Simulation summary

Task: estimate the LDA result for the NbRhAu (110) surface (I4mm, #107) (11.9 Å film).
Answer: average DOS within approximately ±0.2 eV of the Fermi level 0.674 states/eV per atom

Task: estimate the r2SCAN+D3(BJ) result for Hf2PSeS (P1, #1).
Answer: calculated band gap 0.00 eV

Task: estimate the r²SCAN result for Ag2CuSbTe4 (I-42m, #121).
Answer: V/N 31.3 Å³ per atom

Task: estimate the PBEsol+DMFT result for La2Ni2AsP (P-6m2, #187).
Answer: largest screened d-shell local moment in the paramagnetic phase 0.048 μ_B and highest instantaneous on-site magnetic moment of the d electrons 0.993 μ_B

Q: What does HSE06 give for the RbSb (001) surface (P2_12_12_1, #19) (12.7 Å film)?
A: The EA is 1.14 eV.

Q: What does LDA give for neutral antisite Sn on the Nb sublattice in LiNbFeSn (F-43m, #216) (32-atom cell) (remark: doubtful: the moment doesn't fit the electron count, so bands are partly filled on this k-mesh)?
A: The calculated largest gap near E_F is 0.538 eV and the calculated highest occupied to lowest unoccupied eigenvalue gap is 0.000 eV.

Q: What does vdW-DF-C09 give for the (001) surface of Pt2Ni (I41/amd) (11.4 Å film) (remark: doubtful: it includes the strain energy of another functional's geometry)?
A: The surface energy is 2.90 J/m^2.

Q: What does PBEsol+DMFT give for tetragonal ZnV2O4?
A: The largest screened d-shell local moment in the paramagnetic phase is 1.878 μ_B and the highest instantaneous on-site magnetic moment of the d electrons is 2.128 μ_B.

Q: What does HSE06 give for Hf substituting for Ti in tetragonal Zn2TiO4 (1 in 4) (remark: doubtful: it includes the strain energy of another functional's geometry)?
A: The substitution energy is -0.99 eV.

Q: What does PBEsol give for neutral antisite Pd on the Si sublattice in PtPdSi (P4/nmm, #129) (24-atom cell, from the pure elements)?
A: The formation energy E_f is 2.55 eV.

Q: What does r2SCAN+SOC give for Bi substituting for Ge (site 2 of 7) in Ge7SSe3Te3 (Cm, #8) (1 in 28) (remark: doubtful: it includes the strain energy of another functional's geometry)?
A: The substitution energy is 0.56 eV.

Q: What does HSE06 give for the LaPdIn2 (001) surface (Cmcm, #63) (11.2 Å film)?
A: The average DOS within approximately ±0.2 eV of the Fermi level is 0.472 states/eV per atom.

Q: What does PBEsol give for neutral antisite Co on the Fe sublattice (next to 2 Co, 6 Fe, 2 Mn and 2 Pt) in MnFe3Co3Pt (P4mm, #99) (32-atom cell) (remark: not the ground state)?
A: The avg. 1NN radial relaxation around the defect (+ outward, − inward) is -0.017 Å and the largest host-atom relaxation distance is 0.040 Å.

Q: What does HSE06 give for the (11-20) surface of VGaO2 (R-3m) (8.3 Å film)?
A: The vacuum work function is 3.83 eV.

Q: What does HSEsol give for Hf3Pt2NiAl3 (P-62m)?
A: The calculated band gap is 0.00 eV.

Task: estimate the PBEsol result for the ZrMoSi (100) surface (Pnma, #62) (10.4 Å film).
Answer: vacuum work function 3.22 eV